Simulation summary

copper (Cu) in No. 225, pair of substitutional iridium (replacing copper) and interstitial oxygen atoms, 108-site cell, d_pair = 4.07 Å, 1 host neighbor in common, CN(O–Cu) = 6; r²SCAN; V_rel(pair) − ΣV_rel(isolated defects): -0.2 Å³; maximum host-atom displacement: 0.21 Å; Ir Bader charge: -0.68 e; minimum Ir-Cu distance: 2.51 Å; distance of the iridium atom from its nominal lattice position: 0.05 Å; O Bader charge: -1.14 e